compound & system & method & remark & quadrupole coupling C_Q of ⁷¹Ga [MHz] & field-gradient asymmetry η \\
\hline
amorphous InGaZnO4 (cooled at 3 K/ps) & Ga atom (bonded to 5 O; 3.98 Å from the defect) at interstitial H (charge -1; as H on metal; nearest metals Zn at 1.8 Å, In at 1.9 Å, Zn at 2.5 Å, In at 3.4 Å and Zn at 3.5 Å) & r²SCAN & such values missed their lab check; a learned potential made the glass; usually not the lowest form at this charge; includes a lasting rearrangement of the glass & 13.1 & 0.55 \\